DFT results

Sc6Rh5Ga (Immm) by r2SCAN meta-GGA → Sc–Rh nearest-neighbor distance 2.77 Å, Sc–Ga nearest-neighbor distance 2.82 Å
hexagonal Ca₂Zn₆Ge₃ (P-62m, No. 189) by r2SCAN meta-GGA → Zn–Ge nearest-neighbor distance 2.48 Å, NN Zn–Zn separation 2.48 Å, Ca–Ge nearest-neighbor distance 3.16 Å
hexagonal TaMoSi (P-62m, No. 189) by r2SCAN meta-GGA → Mo–Si nearest-neighbor distance 2.44 Å, Ta–Si nearest-neighbor distance 2.68 Å
Cs3Y2PuTe6 (C2/m) by r2SCAN+rVV10 → Y–Te nearest-neighbor distance 3.11 Å, Pu–Te nearest-neighbor distance 3.16 Å, Cs–Te nearest-neighbor distance 3.76 Å
hexagonal SrNi₃Zn₂ (P6/mmm, No. 191) by r2SCAN meta-GGA → Ni–Zn nearest-neighbor distance 2.45 Å, Sr–Zn nearest-neighbor distance 3.04 Å
orthorhombic ScPdGa₄ (Cmcm, No. 63) by r2SCAN meta-GGA → Pd–Ga nearest-neighbor distance 2.47 Å, NN Ga–Ga separation 2.62 Å, Sc–Ga nearest-neighbor distance 2.74 Å
hexagonal Cu₆AlSn (P-6m2, No. 187) by r2SCAN meta-GGA → NN Cu–Cu separation 2.52 Å, Cu–Al nearest-neighbor distance 2.62 Å, Cu–Sn nearest-neighbor distance 2.67 Å
orthorhombic La₄Ir₃Cu (Pmm2, No. 25) by r2SCAN meta-GGA → Ir–Cu nearest-neighbor distance 2.65 Å, La–Ir nearest-neighbor distance 2.90 Å
orthorhombic CaSn (Cmcm, No. 63) by r2SCAN meta-GGA → NN Sn–Sn separation 2.93 Å, Ca–Sn nearest-neighbor distance 3.25 Å
monoclinic Cr(NH₃)₄ICl₂ (C2/m, No. 12) by r2SCAN+U+rVV10 → N–H nearest-neighbor distance 1.02 Å, Cr–N nearest-neighbor distance 2.08 Å, Cr–Cl nearest-neighbor distance 2.34 Å, H–I nearest-neighbor distance 2.74 Å
hexagonal Ba₇Cu₃ (P6₃mc, No. 186) by r2SCAN meta-GGA → Ba–Cu nearest-neighbor distance 3.26 Å
tetragonal Y₂Pd₃GaGe₄ (P-4m2, No. 115) by r2SCAN meta-GGA → Pd–Ge nearest-neighbor distance 2.42 Å, Ga–Ge nearest-neighbor distance 2.58 Å, Y–Ge nearest-neighbor distance 3.08 Å
tetragonal MoCr₈ (I4/mmm, No. 139) by r2SCAN meta-GGA → NN Cr–Cr separation 2.56 Å, Mo–Cr nearest-neighbor distance 2.59 Å
rhombohedral Rb₂Pa₃UO₁₂ (R-3m, No. 166) by r2SCAN meta-GGA → U–O nearest-neighbor distance 2.07 Å, Pa–O nearest-neighbor distance 2.15 Å, Rb–O nearest-neighbor distance 3.23 Å
RhPdPt2 (P4/mmm) by r2SCAN meta-GGA → NN Pt–Pt separation 2.76 Å, Rh–Pd nearest-neighbor distance 2.76 Å
Y17Mg11Pt8 (Pmmm) by r2SCAN meta-GGA → Y–Pt nearest-neighbor distance 2.81 Å, Mg–Pt nearest-neighbor distance 3.05 Å, NN Mg–Mg separation 3.07 Å, Y–Mg nearest-neighbor distance 3.26 Å
TiFeRuSn (F-43m) by r2SCAN meta-GGA → Fe–Sn nearest-neighbor distance 2.67 Å, Ti–Fe nearest-neighbor distance 2.67 Å, Ti–Ru nearest-neighbor distance 2.67 Å
BaNi2SnSb (P4/nmm) by r2SCAN meta-GGA → Ni–Sb nearest-neighbor distance 2.60 Å, Ni–Sn nearest-neighbor distance 2.64 Å, Ba–Ni nearest-neighbor distance 3.43 Å
OsP3O9 (P-1) by r2SCAN meta-GGA → P–O nearest-neighbor distance 1.49 Å, Os–O nearest-neighbor distance 2.04 Å
La4IrGe (C2/c) by r2SCAN meta-GGA → La–Ir nearest-neighbor distance 2.83 Å, La–Ge nearest-neighbor distance 3.18 Å
monoclinic SeI₂Cl₆ (C2/c, No. 15) by r2SCAN+rVV10 → Se–Cl nearest-neighbor distance 2.17 Å, I–Cl nearest-neighbor distance 2.51 Å
Eu(OH)2Br (P21/m) by r2SCAN+rVV10 → O–H nearest-neighbor distance 0.97 Å, Eu–O nearest-neighbor distance 2.36 Å, H–Br nearest-neighbor distance 2.60 Å
rhombohedral Hf₂CSb (R-3m, No. 166) by r2SCAN meta-GGA → Hf–C nearest-neighbor distance 2.30 Å, Hf–Sb nearest-neighbor distance 3.02 Å
tetragonal Cs₂ZnGeTe₄ (I-42m, No. 121) by r2SCAN+rVV10 → Ge–Te nearest-neighbor distance 2.62 Å, Zn–Te nearest-neighbor distance 2.70 Å, NN Cs–Cs separation 3.58 Å
monoclinic Mg₃In₅ (Cm, No. 8) by r2SCAN meta-GGA → Mg–In nearest-neighbor distance 2.87 Å, NN In–In separation 3.02 Å
K2Na3GaBr6 (C2/m) by r2SCAN+rVV10 → Na–Br nearest-neighbor distance 2.96 Å, Ga–Br nearest-neighbor distance 3.16 Å, K–Br nearest-neighbor distance 3.19 Å
monoclinic K₂ZrGe₂O₇ (C2/c, No. 15) by r2SCAN meta-GGA → Ge–O nearest-neighbor distance 1.73 Å, Zr–O nearest-neighbor distance 2.08 Å, K–O nearest-neighbor distance 2.69 Å
tetragonal Ca₂CuAu₃Sn₄ (P-4m2, No. 115) by r2SCAN meta-GGA → Au–Sn nearest-neighbor distance 2.64 Å, Cu–Sn nearest-neighbor distance 2.68 Å, Ca–Sn nearest-neighbor distance 3.41 Å
monoclinic Na₂Sc₂PaS₆ (C2/m, No. 12) by r2SCAN meta-GGA → Sc–S nearest-neighbor distance 2.60 Å, Pa–S nearest-neighbor distance 2.71 Å, Na–S nearest-neighbor distance 2.86 Å
Ni2Pd9Pt (P4/mmm) by r2SCAN meta-GGA → Ni–Pd nearest-neighbor distance 2.69 Å, NN Pd–Pd separation 2.71 Å, Pd–Pt nearest-neighbor distance 2.73 Å
orthorhombic Ca₂Ag₄In₃ (Cmce, No. 64) by r2SCAN meta-GGA → Ag–In nearest-neighbor distance 2.80 Å, Ca–Ag nearest-neighbor distance 3.19 Å
monoclinic Cs₂LaTbS₄ (P2/m, No. 10) by r2SCAN+rVV10 → Tb–S nearest-neighbor distance 2.78 Å, La–S nearest-neighbor distance 2.89 Å, Cs–S nearest-neighbor distance 3.45 Å